{"formula": "amorphous phase of In-Ga-Zn-O with 2:3:1 cation stoichiometry", "case": "O atom (bonded to 4 Ga; 3.78 Å from the defect) at interstitial H (charge -1; as a hydroxyl; nearest metals Ga at 2.6 Å, Ga at 2.6 Å, Ga at 2.8 Å, Ga at 3.4 Å and Zn at 3.4 Å)", "xc": "LAK on r²SCAN geometries", "remark": "such values missed their lab check; a learned potential made the glass; it may ionize in a larger cell; metals trap two of the electrons, and in HSE06 such forms are almost never as stable as charge +1; the sign means little, as η is near 1", "C_Q(¹⁷O) [MHz]": 2.48}
{"formula": "amorphous phase of In-Ga-Zn-O with 3:1:1 cation stoichiometry", "case": "O atom (bonded to 3 In and 1 Zn; 2.76 Å from the defect) at an O vacancy holding one H (charge +1; as H on metal; the missing O was bonded to 2 In, 1 Ga and 1 Zn; nearest metals Ga at 1.7 Å, In at 2.2 Å, In at 2.3 Å, Zn at 2.7 Å and Ga at 3.2 Å)", "xc": "LAK on r²SCAN geometries", "remark": "such values missed their lab check; a learned potential made the glass; includes a lasting rearrangement of the glass", "C_Q(¹⁷O) [MHz]": -2.47}
{"formula": "a-In2O3", "case": "O atom (bonded to 4 In; 2.75 Å from the defect) at an O vacancy holding two H (charge 0; as two H on metals; the missing O was bonded to 4 In; nearest metals In at 2.1 Å, In at 2.2 Å, In at 2.4 Å, In at 2.9 Å and In at 3.9 Å)", "xc": "HSE06 on r²SCAN geometries", "remark": "such values missed their lab check; a learned potential made the glass", "C_Q(¹⁷O) [MHz]": 4.69}
{"formula": "amorphous phase of In-Ga-Zn-O with 5:1:3 cation stoichiometry", "case": "O atom (neighbours Ga at 1.84 Å (which has 4 O), Zn at 1.94 Å (4 O), In at 2.13 Å (5 O); 2.44 Å from the defect) at an O vacancy with one H 2.4 Å away (charge -1; as H on metal; the missing O was bonded to 2 In, 1 Ga and 1 Zn; the metals nearest to the vacant site are In at 1.5 Å, In at 1.8 Å, Zn at 2.6 Å, Ga at 2.9 Å and Zn at 3.7 Å)", "xc": "r2SCAN meta-GGA", "remark": "such values missed their lab check; a learned potential made the glass; it may ionize in a larger cell; metals trap two of the electrons, and in HSE06 such forms are almost never as stable as charge +1", "C_Q(¹⁷O) [MHz]": 6.35, "asymmetry parameter of the nuclear quadrupole interaction": 0.14}